Task: estimate the PBE0-D3(BJ)//ωB97X-D3(BJ) result for the gas-phase dissociation Ir(PMe3) → Ir + PMe3 (remark: not checked against measurements; includes a large, rough spin-orbit shift).
Answer: bond dissociation energy at 0 K 2.73 eV

Task: estimate the ωB97M-V//ωB97X-D3(BJ) result for SnH3(SiH3)(g) dissociating to SnH3(g) and SiH3(g) (remark: not checked against measurements).
Answer: bond dissociation energy at 0 K 2.85 eV

Task: estimate the ωB97M-V//ωB97X-D3(BJ) result for the gas-phase dissociation Zr(SiMe3)Cl3 → ZrCl3 + SiMe3 (remark: not checked against measurements).
Answer: bond dissociation energy at 0 K 2.43 eV

Q: What does PBE0-D3(BJ)//ωB97X-D3(BJ) give for the gas-phase dissociation ZrCpBr2 → ZrCpBr + Br (remark: not checked against measurements)?
A: The bond dissociation energy at 0 K is 4.42 eV.

Q: What does r2SCAN-D4//ωB97X-D3(BJ) give for the splitting of a free WF3(OH) molecule into neutral WF2(OH) and F fragments (remark: not checked against measurements; a ground state's spin is unsure)?
A: The bond dissociation energy at 0 K is 5.61 eV.

Task: estimate the ωB97M-V//ωB97X-D3(BJ) result for the gas-phase dissociation GaMe(OEt) → GaMe + OEt (remark: not checked against measurements; a structure keeps a stray imaginary mode).
Answer: bond dissociation energy at 0 K 2.16 eV

Task: estimate the ωB97M-V//ωB97X-D3(BJ) result for the gas-phase dissociation Mo(CO)4(SMe2) → Mo(CO)3(SMe2) + CO (remark: not checked against measurements).
Answer: bond dissociation energy at 0 K 1.54 eV

Q: What does ωB97M-V//ωB97X-D3(BJ) give for the gas-phase dissociation SiMe2(NMe2)2 → SiMe(NMe2)2 + CH3 (remark: not checked against measurements)?
A: The bond dissociation energy at 0 K is 4.02 eV.

Task: estimate the ωB97M-V//ωB97X-D3(BJ) result for the gas-phase dissociation AlMe2(Me-amd) → AlMe2 + Me-amd (Me-amd: N,N'-dimethylacetamidinato) (remark: not checked against measurements).
Answer: bond dissociation energy at 0 K 5.21 eV

Task: estimate the r2SCAN-D4//ωB97X-D3(BJ) result for the gas-phase dissociation Ir(CO)(CNMe) → Ir(CNMe) + CO (CNMe: methyl isocyanide) (remark: not checked against measurements).
Answer: bond dissociation energy at 0 K 2.54 eV

Q: What does r2SCAN-D4//ωB97X-D3(BJ) give for the gas-phase dissociation AlMe3(OMe2) → AlMe2(OMe2) + CH3 (remark: not checked against measurements)?
A: The bond dissociation energy at 0 K is 3.39 eV.

Task: estimate the PBE0-D3(BJ)//ωB97X-D3(BJ) result for the gas-phase dissociation SeCl(NEtMe) → SeCl + NEtMe (remark: not checked against measurements).
Answer: bond dissociation energy at 0 K 2.26 eV

Q: What does B2GP-PLYP-D3(BJ)//ωB97X-D3(BJ) give for the gas-phase dissociation Hf(OMe)4(NHMe2) → Hf(OMe)3(NHMe2) + OCH3 (remark: not checked against measurements)?
A: The bond dissociation energy at 0 K is 5.22 eV.

Q: What does PBE0-D3(BJ)//ωB97X-D3(BJ) give for the gas-phase dissociation Zr(OMe)4(CO) → Zr(OMe)3(CO) + OCH3 (remark: not checked against measurements)?
A: The bond dissociation energy at 0 K is 4.02 eV.

Q: What does ωB97M-V//ωB97X-D3(BJ) give for the gas-phase dissociation AlMeF2 → AlMeF + F (remark: not checked against measurements)?
A: The bond dissociation energy at 0 K is 6.83 eV.

Q: What does r2SCAN-D4//ωB97X-D3(BJ) give for the gas-phase dissociation BMe(NEtMe) → B(NEtMe) + CH3 (remark: not checked against measurements)?
A: The bond dissociation energy at 0 K is 3.08 eV.

Task: estimate the B2GP-PLYP-D3(BJ)//ωB97X-D3(BJ) result for the gas-phase dissociation InMe(OH2) → InMe + H2O (remark: not checked against measurements).
Answer: bond dissociation energy at 0 K 0.23 eV

Q: What does r2SCAN-D4//ωB97X-D3(BJ) give for the gas-phase dissociation RhCp(PMe3) → RhCp + PMe3 (remark: not checked against measurements; a ground state's spin is unsure)?
A: The bond dissociation energy at 0 K is 2.23 eV.

Task: estimate the PBE0-D3(BJ)//ωB97X-D3(BJ) result for the splitting of a free SO2H2 molecule into neutral HSO2 and H fragments (remark: not checked against measurements).
Answer: bond dissociation energy at 0 K 2.83 eV